First-principles data

When a neutral Au vacancy in Sr2PtAuN (P4/mmm) (30-atom cell) is calculated with HSE06, the D(E) averaged from about 0.4 eV below to about 0.4 eV above E_F is 0.352 states/eV per atom.

When Ca substituting for Mg (10-fold site) in Mg5YPt (Cmcm) (1 in 30) is calculated with AM05, the D(E) averaged from about 0.4 eV below to about 0.4 eV above E_F is 0.499 states/eV per atom.

We ran r2SCAN on an O substitutional on N (O_{N}) (next to 2 Ti and 4 Zr) in ordered Zr0.75Ti0.25N (C2/m) (O doping level: 6.25%) and found that its D(E) averaged from about 0.4 eV below to about 0.4 eV above E_F is 0.370 states/eV per atom.

When a Co substitutional on Al (Co_{Al}) in Al2CNSc6 (I4/mmm) (substitution level 1/6) is calculated with r2SCAN, the D(E) averaged from about 0.4 eV below to about 0.4 eV above E_F is 0.410 states/eV per atom, the spin polarization near the Fermi level is -2.46 %, the total spin moment per cell is 1.942 μB and the largest atomic spin magnetic moment is 2.091 μB.

When Co6HfZr2Si6 (I4/mmm) is calculated with LDA+SOC, the D(E) averaged from about 0.4 eV below to about 0.4 eV above E_F is 0.594 states/eV per atom.

When neutral Pt on the Ge site (Pt_{Ge}) in GePtSc (Pnma) (24-atom supercell) is calculated with r2SCAN, the D(E) averaged from about 0.4 eV below to about 0.4 eV above E_F is 0.448 states/eV per atom.

We ran PBEsol on NiRu2Sc3 (P4/mmm) and found that its D(E) averaged from about 0.4 eV below to about 0.4 eV above E_F is 0.548 states/eV per atom.

When a Sc substitutional on Ti (Sc_{Ti}) in PdTiZr (I4mm) (substitution level 1/9) is calculated with r2SCAN-L, the D(E) averaged from about 0.4 eV below to about 0.4 eV above E_F is 0.816 states/eV per atom.

We ran r2SCAN on a Pd substitutional on Ir (Pd_{Ir}) (13-fold site) in Ir3Si (I4/mcm) (substitution level 1/24) and found that its D(E) averaged from about 0.4 eV below to about 0.4 eV above E_F is 0.543 states/eV per atom.

When Ca4ScTe8Y3 (R-3m) is calculated with HSE06, the D(E) averaged from about 0.4 eV below to about 0.4 eV above E_F is 0.400 states/eV per atom.

We ran r2SCAN on ordered Sc2CS0.5Se0.5 (P-6m2) and found that its D(E) averaged from about 0.4 eV below to about 0.4 eV above E_F is 0.066 states/eV per atom.

When a neutral Rh vacancy in Rh2NiGa3 (P4/mmm) (24-atom cell) is calculated with MS1, the D(E) averaged from about 0.4 eV below to about 0.4 eV above E_F is 0.422 states/eV per atom.

We ran r2SCAN on Hg substituting for Zn in MgRh4ZnGa2 (P4/mmm) (1 in 4) and found that its D(E) averaged from about 0.4 eV below to about 0.4 eV above E_F is 0.299 states/eV per atom.

When CoFe2Ga4Hf2Ir4Ni3 (Fmm2) is calculated with BEEF-vdW, the D(E) averaged from about 0.4 eV below to about 0.4 eV above E_F is 0.569 states/eV per atom, the spin polarization near the Fermi level is -37.60 % and the largest atomic spin magnetic moment is 2.564 μB.

When SnTe3 (P4/mmm) is calculated with PBEsol, the D(E) averaged from about 0.4 eV below to about 0.4 eV above E_F is 0.474 states/eV per atom.

We ran rVV10 on AsP (P2_1/m) and found that its D(E) averaged from about 0.4 eV below to about 0.4 eV above E_F is 0.177 states/eV per atom.

We ran r2SCAN on HfRe2 (P6_3/mmc) and found that its D(E) averaged from about 0.4 eV below to about 0.4 eV above E_F is 0.783 states/eV per atom.

When an O substitutional on S (O_{S}) in S2Ta (R-3m) (O doping level: 3.12%) is calculated with HISS (remark: doubtful: a reported test of magnetic order or of stability may not show what is said of it), the D(E) averaged from about 0.4 eV below to about 0.4 eV above E_F is 0.221 states/eV per atom.

We ran PBEsol on CoLaMnO7Sr2 (I4mm) and found that its D(E) averaged from about 0.4 eV below to about 0.4 eV above E_F is 0.321 states/eV per atom, its spin polarization near the Fermi level is -35.24 % and its largest atomic spin magnetic moment is 2.548 μB.

When Ti10PdPt (C2/m) is calculated with rev-vdW-DF2, the D(E) averaged from about 0.4 eV below to about 0.4 eV above E_F is 1.386 states/eV per atom.

When Pt2AgAuGa4 (Pm) is calculated with optPBE-vdW, the D(E) averaged from about 0.4 eV below to about 0.4 eV above E_F is 0.304 states/eV per atom and the PtAuGa2–PtAgGa2 mixing energy (Pmc21 endmembers as reference) is -3.246 meV/atom.

We ran PBEsol on In substituting for Ge (site 1 of 3) in Pt2Ni12Ge7 (P-6) (1 in 14) and found that its D(E) averaged from about 0.4 eV below to about 0.4 eV above E_F is 0.577 states/eV per atom.

We ran HSE06 on HfScZr6 (P-6m2) and found that its D(E) averaged from about 0.4 eV below to about 0.4 eV above E_F is 0.584 states/eV per atom.

When neutral Mn on the In site (Mn_{In}) (site 2 of 2) in In3MnPt12 (P4/mmm) (32-atom supercell) is calculated with PBEsol, the D(E) averaged from about 0.4 eV below to about 0.4 eV above E_F is 0.728 states/eV per atom, the spin polarization near the Fermi level is 17.69 %, the total spin moment per cell is 11.79 μB and the largest atomic spin magnetic moment is 3.771 μB.

When a neutral native Ti interstitial (Ti_{i}) in Ba2O5Ti2 (P4/mmm) (36-atom supercell) is calculated with PBEsol, the D(E) averaged from about 0.4 eV below to about 0.4 eV above E_F is 0.386 states/eV per atom.

We ran r2SCAN on an Ir substitutional on Pt (Ir_{Pt}) in Cr3Si-type PtTi3 (Ir doping level: 12.5%) and found that its D(E) averaged from about 0.4 eV below to about 0.4 eV above E_F is 1.173 states/eV per atom.

We ran r2SCAN+SOC on ordered MgHf1.5Zr0.5In (Fmmm) and found that its D(E) averaged from about 0.4 eV below to about 0.4 eV above E_F is 0.761 states/eV per atom.

When a P substitutional on S (P_{S}) in CoS2Te (R-3m) (P doping level: 7.14%) is calculated with HSE06 (remark: doubtful: the cells may differ in a second way, such as a distortion that only some of them made, so their differences needn't come from the stated change), the D(E) averaged from about 0.4 eV below to about 0.4 eV above E_F is 0.181 states/eV per atom.

When a Rh substitutional on Ru (Rh_{Ru}) in B2 RuTi (Pm-3m) (substitution level 1/16) is calculated with PBEsol, the D(E) averaged from about 0.4 eV below to about 0.4 eV above E_F is 0.370 states/eV per atom.

When an Al substitutional on Si (Al_{Si}) (next to 1 Ir, 7 Nb and 1 Si) in IrNb2Si2 (C2/m) (substitution level 1/12) is calculated with vdW-DF-C09, the D(E) averaged from about 0.4 eV below to about 0.4 eV above E_F is 0.486 states/eV per atom.

We ran r2SCAN on a Ta substitutional on vanadium (Ta_{V}) (site 1 of 3) in NiV5 (C2/m) (substitution level 1/20) and found that its D(E) averaged from about 0.4 eV below to about 0.4 eV above E_F is 1.163 states/eV per atom.

When GaGeSb (P-3m1) is calculated with r2SCAN, the D(E) averaged from about 0.4 eV below to about 0.4 eV above E_F is 0.069 states/eV per atom.